Computed values

At the r²SCAN level, the Mg4AuZn3 (10-10) surface in R-3m, rhombohedral (4.0 Å thick film) shows an E_vac − EF of 3.59 eV.

At the BEEF-vdW level, O substituting for S in Ti5As2S in Pbam (1 in 4) shows an electronic density of states near the Fermi level (within about 0.4 eV) of 0.785 states/eV per atom.